ZnO, substitutional silver impurity at the zinc site paired with a substitutional silicon impurity at the zinc site, charge +1, atom: Si with 4 O at 1.63 to 1.67 Å, part of the defect
functional: r2SCAN
ground-state partial charge on silicon from Bader analysis: 3.19 e

AlN, substitutional hafnium impurity at the aluminum site paired with a substitutional silicon impurity at the aluminum site, charge 0, atom: Si with 4 N at 1.82 to 2.10 Å, part of the defect
functional: r2SCAN
ground-state partial charge on silicon from Bader analysis: 1.99 e

Ru-site Si in amorphous Ru72B28, arithmetic mean over sites
functional: r2SCAN
remark: a learned potential made the glass
Bader partial charge of silicon: 0.80 e
V_Bader(Si): 9.9 Å3
magnetic moment on Si: 0 Bohr magnetons
distance from Si to its nearest neighbor: 2.28 Å

4H-SiC (P6_3mc, #186), substitutional oxygen impurity at the carbon site paired with a substitutional sulfur impurity at the carbon site, 4H polytype, charge +2, on the C site with 4 Si at 1.89 Å, atom: Si with 2 C at 1.87 to 1.88 Å, 1 O at 1.95 Å, 1 Si at 2.41 Å and 1 S at 2.46 Å, 2.0 Å from the defect
functional: r2SCAN
ground-state partial charge on silicon from Bader analysis: 1.97 e
change in Si Bader charge relative to the perfect crystal: -0.76 e

Si(100)-(2×1) with two H atoms per dimer, one at each end, surface Si atom (bonded to H and 3 Si; 1.4 Å below the adsorbate-free surface's top heavy atom) beside intact adsorbed MoOCl4, at a coverage of 0.85/nm²
functional: r2SCAN on r2SCAN+rVV10 geometries
remark: partly dissociated, with a bond stretched by over 18%; at best metastable, as a reacted form is lower; a bond of the surface opens
Bader effective charge of silicon in the ground state: 0.50 e
atoms-in-molecules (AIM) charge on Si with the core vacancy present and its charge counted: -0.81 e

uncovered (100) face of Si0.5Ge0.5, reconstructed into asymmetric dimers with primitive (2×2) periodicity, surface Si atom (bonded to Si and 2 Ge, and to C of the adsorbate; 0.7 Å below the adsorbate-free surface's top heavy atom) beside intact adsorbed CO, at a coverage of 0.82/nm²
functional: r2SCAN on r2SCAN+rVV10 geometries
remark: one random arrangement of the alloy
Bader effective charge of silicon in the ground state: 0.44 e
atoms-in-molecules (AIM) charge on Si with the core vacancy present and its charge counted: -0.09 e

clean m-HfO2(-111), Si atom (in SiH3; bonded to 3 H, and to O of the surface) of reacted SiH3Cl (split into SiH3 (on O) and Cl (on Hf)), at a coverage of 0.76/nm²
functional: r2SCAN on r2SCAN+rVV10 geometries
remark: other products may be lower
Bader effective charge of silicon in the ground state: 2.77 e
atoms-in-molecules (AIM) charge on Si with the core vacancy present and its charge counted: 2.15 e
screening electrons gained by the adsorbate with the core hole (Bader count, which overstates charge transfer): 0.30

pristine (010) facet of Pnma NiSi (smallest lattice constant b), surface Si atom (bonded to 4 Ni and Si, and to F of the adsorbate; 0.1 Å above the adsorbate-free surface's top heavy atom; one of 2 alike) beside reacted TaF5 (split into F4Ta (on Si) and F (on Si)), at a coverage of 0.89/nm²
functional: r2SCAN on r2SCAN+rVV10 geometries
remark: the thin slab distorts; the surface is metastable, as it has a lower form; other products may be lower
Bader effective charge of silicon in the ground state: 1.04 e
atoms-in-molecules (AIM) charge on Si with the core vacancy present and its charge counted: 0.39 e
CLS_max − CLS_min for Si 2p3/2 over like atoms (initial state): 0.26 eV

TiN (Fm-3m, #225), cleavage along a (100) plane doped with Si at Ti sites, 2.79 Si/nm² (1 per 4 in-plane primitive cells), charge-neutral cell, cleavage between planes 2.12 Å apart, Ti and N outermost on both faces, Si in the intact crystal before cleaving
functional: r2SCAN
partial charge on silicon from Bader analysis: 2.99 e
closest Si-N contact: 1.922 Å
expansion perpendicular to the sheet: -0.03 Å

GaAs, gallium on the arsenic site paired with a substitutional silicon impurity at the arsenic site, charge -1, atom: Si with 4 Ga at 2.38 to 2.45 Å, part of the defect
functional: r2SCAN
ground-state partial charge on silicon from Bader analysis: -0.12 e

Cu (Fm-3m, #225), cleavage along a (100) plane doped with Si at Cu sites, 1 Si per 4 primitive in-plane unit cells (planar density 3.92 × 10¹⁴ cm⁻²), electrically neutral cell, cleaved between layers initially 1.79 Å apart, Si on the relaxed fracture surface
functional: r2SCAN
partial charge on silicon from Bader analysis: -0.02 e
closest Si-Cu contact: 2.475 Å
vertical position of Si with respect to the outermost host atom (positive outward): -0.06 Å

β-Ga2O3 (010) surface without adsorbates, Si atom (in Cl4Si2; bonded to 2 Cl and Si, and to O of the surface; Si-Cl 2.05 to 2.09 Å, Si-Si 2.36 Å, Si-surface O 1.64 Å) of reacted Si2Cl6 (split into Cl4Si2 (on O) and 2 × Cl (on Ga)), at a coverage of 0.73/nm²
functional: r2SCAN on r2SCAN+rVV10 geometries
remark: the surface is metastable, as it has a lower form; other products may be lower
Bader effective charge of silicon in the ground state: 1.97 e
atoms-in-molecules (AIM) charge on Si with the core vacancy present and its charge counted: 1.61 e
screening electrons gained by the adsorbate with the core hole (Bader count, which overstates charge transfer): 0.33

adsorbate-free Rh(111), Si atom (in C4H10NSi; bonded to N, and to 3 Rh of the surface) of reacted SiH3(NEt2) (split into C4H10NSi (on Rh) and 3 × H (on Rh)), at a coverage of 1.01/nm²
functional: r2SCAN on r2SCAN+rVV10 geometries
remark: other products may be lower
Bader effective charge of silicon in the ground state: 1.83 e
atoms-in-molecules (AIM) charge on Si with the core vacancy present and its charge counted: 0.91 e
screening electrons gained by the adsorbate with the core hole (Bader count, which overstates charge transfer): 1.75

zircon-type ZrSiO4, substitutional lanthanum impurity at the zirconium site paired with a hydrogen interstitial defect, charge 0, atom: Si with 4 O at 1.58 to 1.70 Å, 2.2 Å from the defect
functional: r2SCAN
ground-state partial charge on silicon from Bader analysis: 3.18 e
change in Si Bader charge relative to the perfect crystal: -0.01 e

low (α) cristobalite SiO2(101) with 4.9 Si-H per nm², surface Si atom (bonded to H and 2 O, and to O of the adsorbate; 0.4 Å above the adsorbate-free surface's top heavy atom) beside adsorbed atomic O, at a coverage of 0.61/nm²
functional: r2SCAN on r2SCAN+rVV10 geometries
remark: at best metastable, as a reacted form is lower; a bond of the surface opens
Bader effective charge of silicon in the ground state: 3.10 e
atoms-in-molecules (AIM) charge on Si with the core vacancy present and its charge counted: 3.04 e